Formula & Symmetry & Case & Functional & Surface energy σ [J m-2] \\
\hline
monoclinic LaAl₃O₆ (110) surface & C2/c, no. 15 & terminated by 2 O over Al & r2SCAN & 1.2 \\